Computed values

r2SCAN+U gives the (01-15) face of MnTiO3 (No. 161) a specific surface energy of 1.3 J m⁻².
DFT-r2SCAN gives the (001) surface of Zn2Ti3O8 (P-1) a specific surface energy of 0.6 J m⁻².